RPBE on rescaled r2SCAN geometries gives He in an interstitial position in Si3Ti5 (space group P6_3/mcm) (p(He) = 1 bar, compound formation neglected) (remark: not checked against measurements) a base-10 logarithm of the solid solubility of helium at 100 °C in atoms per matrix atom of -39.8, a base-10 logarithm of the solid solubility of helium at 400 °C in atoms per matrix atom of -25.1 and a base-10 logarithm of the solid solubility of helium at 800 °C in atoms per matrix atom of -18.3.